First-principles data

CaYMn2O6 in Pmc21 by r2SCAN+U → Ca 3d contribution to N(E_F) in states per eV per Ca atom 0.008, Y 4d contribution to N(E_F) in states per eV per Y atom 0.014, Mn 3d contribution to N(E_F) in states per eV per Mn atom 0.39, O 2p contribution to N(E_F) in states per eV per O atom 0.093
MgCu2-type ThRu2 by r²SCAN → Th 6d contribution to N(E_F) in states per eV per Th atom 0.44, Th 5f contribution to N(E_F) in states per eV per Th atom 0.16, Ru 4d contribution to N(E_F) in states per eV per Ru atom 1.20